HfZrGe2Se8 [C222, orthorhombic] / SevenNet-0 (machine-learned potential) (remark: doubtful: it relaxed to a cell whose proportions differ from the given one's by over 8%) / min. optical phonon freq. at Γ (imag. as negative): -95.07 cm⁻¹
BiAs [R3m] / DFT (PBEsol) / min. optical phonon freq. at Γ (imag. as negative): 91.24 cm⁻¹
Si3C5 [P-43m, cubic] / rSCAN / min. optical phonon freq. at Γ (imag. as negative): 394.5 cm⁻¹
Mg3As2 [Pn-3m, cubic] / DFT (PBEsol) / min. optical phonon freq. at Γ (imag. as negative): -49.22 cm⁻¹
SnSi2C3 [Imm2] / DFT (PBEsol) / min. optical phonon freq. at Γ (imag. as negative): 192.3 cm⁻¹
ordered Si0.75Sn0.25 [Cm, monoclinic], cell parameters taken from Ga3Sn / DFT (PBEsol) / min. optical phonon freq. at Γ (imag. as negative): 91.65 cm⁻¹
Au4Al5Ga3 [P-42m], P-42m order with 58% unlike pairs / MACE-MPA-0 (machine-learned potential) / min. optical phonon freq. at Γ (imag. as negative): 63.76 cm⁻¹
NiSi2 [Fm-3m, cubic] / DFT (PBE) / min. optical phonon freq. at Γ (imag. as negative): 297.3 cm⁻¹
NaCuSe [P4/nmm, tetragonal] / DFT-LDA / min. optical phonon freq. at Γ (imag. as negative): 50.58 cm⁻¹
SnGeO3 [Amm2, orthorhombic] / DFT-LDA / min. optical phonon freq. at Γ (imag. as negative): -222.5 cm⁻¹ / one-third of the trace of the high-frequency dielectric tensor: 5.355 / n∞ (orientational average): 2.314
TiC2O6 [C2, monoclinic] / SevenNet-l3i5 (machine-learned potential) / min. optical phonon freq. at Γ (imag. as negative): 82.27 cm⁻¹
L12 Ni3Ge / DFT (PBE) / min. optical phonon freq. at Γ (imag. as negative): 159.2 cm⁻¹
ZrSiGe2 [P3m1, trigonal] / DFT-LDA / min. optical phonon freq. at Γ (imag. as negative): -28.67 cm⁻¹
KNa2AuO2 [Imm2, orthorhombic] / MACE-MPA-0 (machine-learned potential) / min. optical phonon freq. at Γ (imag. as negative): -45.75 cm⁻¹
W3Mo5 [P2/m] / PET-MAD-S 1.6 (machine-learned potential) / min. optical phonon freq. at Γ (imag. as negative): 108.0 cm⁻¹
In2Si2O7 [C2/m], at 6 GPa / DFT (PBEsol) / min. optical phonon freq. at Γ (imag. as negative): 108.8 cm⁻¹ / one-third of the trace of the high-frequency dielectric tensor: 3.431